DFT results

At the PBEsol level, Si: silicon with 1 B, 1 P and 1 H added, and 1 Si removed, in charge state +1, structure 191a16 shows an energy from the start of -1.13 eV.